With r2SCAN+rVV10, we obtain for hexagonal AsF₅ (P6₃/mmc) an elastic constant C11 of 31.4 GPa, an elastic constant C12 of 14.2 GPa, an elastic constant C13 of 3.1 GPa, an elastic constant C33 of 40.3 GPa and an elastic constant C44 of 1.9 GPa. Calculations on monoclinic ZrAgNaSe₃ (P2₁/m) with hybrid DFT (HSE06) yield a computed band gap Eg of 1.1 eV. With DFT (r2SCAN), we obtain for tetragonal TbDyP₂O₈ (I4̄m2) a valence-band hole effective mass within the ab plane of 2.4 m_e and a hole effective mass along [001] of 8.3 m_e. With DFT (r2SCAN), we obtain for orthorhombic Ru₃B (Cmcm) (remark: metallic, and in good metals electrons carry most of the heat) a K/G of 3.51, a speed of longitudinal sound waves of 6.32 km/s, a sound velocity vT (shear mode) of 2.87 km/s, an average sound velocity of 3.24 km/s, a characteristic Debye temperature Θ of 425 K and a κ_min of 1.3 W/(m·K).